Simulation summary

baddeleyite-type HfO$_2$, substitutional S impurity at the O site neighboring a substitutional In impurity at the Hf site, charge 0, spin 1/2, on the O site with 3 Hf at a mean 2.08 Å, about C1 symmetry, nucleus: Hf with 7 O at 2.07 to 2.24 Å and 1 S at 2.82 Å, 2.82 Å from the atom with the most spin by r²SCAN on HSE06 geometries (remark: this charge is never the stable one; the isotropic part lacks core polarization) -> isotropic ¹⁷⁷Hf hyperfine coupling a -12.3 MHz, axial ¹⁷⁷Hf hyperfine coupling b (A∥ = a + 2b) 0.34 MHz
ordered Hf$_{0.5}$Zr$_{0.5}$O$_2$ [Pc, #7], vacant O site neighboring a substitutional La impurity at the Hf site, polar orthorhombic phase, Hf and Zr in alternate (001) planes, charge -2, spin 1/2, on the O site with 2 Hf and 1 Zr at a mean 2.11 Å, about C1 symmetry, nucleus: Hf with 6 O at 2.06 to 2.27 Å, 3.36 Å from the atom with the most spin by r²SCAN on HSE06 geometries (remark: hardly checked against measurements for such a metal; the isotropic part lacks core polarization) -> isotropic ¹⁷⁷Hf hyperfine coupling a -32.3 MHz, axial ¹⁷⁷Hf hyperfine coupling b (A∥ = a + 2b) 2.05 MHz